First-principles data

crystal  space group  method  result
Ba3SiS5  Pnma  r2SCAN+rVV10  energy separation between the two highest valence bands 0.00 eV
C8H14CaN4O8S2  No. 2  r2SCAN+rVV10  average net Bader charge per Ca atom 1.69 e; average net Bader charge per C atom 0.85 e; average net Bader charge per O atom -1.27 e; average net Bader charge per N atom -1.33 e; average net Bader charge per H atom 0.51 e; average net Bader charge per S atom -0.08 e
CuMnVO4  No. 63  HSE06  maximum magnitude of the atomic-sphere moment μ(Mn) 4.24 μB
MnGe5Cl12  No. 12  HSE06  calculated bandgap energy 3.49 eV
LaNi2Bi2  No. 129  r2SCAN  average net Bader charge per La atom 1.52 e; average net Bader charge per Ni atom -0.39 e; average net Bader charge per Bi atom -0.37 e
La3CoGe2  No. 62  r2SCAN  μ0M 0.006 T; spin polarization at the Fermi level -68 %
V6MoAl  No. 38  r2SCAN  average net Bader charge per V atom 0.21 e; average net Bader charge per Mo atom -1.06 e; average net Bader charge per Al atom -0.18 e
ScHf2Co3  No. 164  r2SCAN + spin-orbit coupling  magneto-crystalline anisotropy energy density K_MCA 0.55 MJ/m³; MCA energy 0.11 meV per magnetic atom; magnetocrystalline anisotropy field μ₀H_A 5.3 T; dimensionless magnetic hardness (κ) 3.19; upper limit of the energy product 13 kJ/m³; spin magnetization 0.26 T
SrCuAsSe3  No. 11  r2SCAN  shortest Cu–Se bond length 2.48 Å; shortest As–Se bond length 2.59 Å; shortest Sr–Se bond length 3.09 Å
C8H16O5Sn  No. 15  r2SCAN+rVV10  linear pressure coefficient of Eg -105 meV/GPa; calculated volumetric deformation potential of the energy gap 1.89 eV; calculated change in the smallest direct energy gap per unit volumetric strain 1.71 eV; inverse volume compressibility 18.0 GPa
BaPaTaO6  No. 163  r2SCAN  electric field gradient Vzz at Ba -2.58 ×10²¹ V/m²; quadrupole asymmetry parameter for barium 0.00; magnitude of the Ba quadrupole coupling constant 14.7 MHz; highest zero-field quadrupole resonance frequency of the Ba nuclei 7.36 MHz; electric field gradient Vzz at Pa 41.2 ×10²¹ V/m²; quadrupole asymmetry parameter for protactinium 0.00
Mg2Rh3In  No. 65  r2SCAN  Re εr at 633 nm wavelength -4.0; imaginary part of the dielectric function at 633 nm 16